Calculated properties

alpha-quartz SiO2 (space group P3221), Al on Si's site next to interstitial Cu, charge +1, spin 1/2, about C1 symmetry, nucleus: O with 1 Si at 1.64 Å, 1 Al at 1.81 Å and 1 Cu at 1.99 Å, 1.99 Å from the atom with the most spin by HSE06 -> p-orbital spin population in the atom's PAW sphere 0.066 electrons
α-aluminium oxide, zinc incorporated on the aluminum sublattice (Zn<sub>Al</sub>), charge 0, spin 1/2, about C1 symmetry, nucleus: O with 3 Al at 1.89 to 1.99 Å and 1 Zn at 2.08 Å, with the most spin by HSE06 -> p-orbital spin population in the atom's PAW sphere 0.300 electrons
monoclinic HfO2 (space group P21/c), interstitial B, charge -2, spin 1/2, about C1 symmetry, nucleus: O with 1 B at 1.48 Å and 3 Hf at 2.08 to 2.24 Å, 1.48 Å from the atom with the most spin by HSE06 (remark: this charge is never the stable one) -> p-orbital spin population in the atom's PAW sphere 0.057 electrons